Simulation summary

DFT-PBEsol predicts that a neutral Mg monovacancy (next to 2 As and 3 Br) in Mg4AsBr3Cl2 [P31m, no. 157] (supercell size: 30 atoms) has a net magnetic moment of the simulation cell (spin only) of 2 μB and a largest local magnetic moment (spin contribution) of 0.337 μB.
HSEsol predicts that a neutral Cl vacancy in a sheet of CdCl2 (36-atom cell) has a net magnetic moment of the simulation cell (spin only) of 1 μB and a largest local magnetic moment (spin contribution) of 0.071 μB.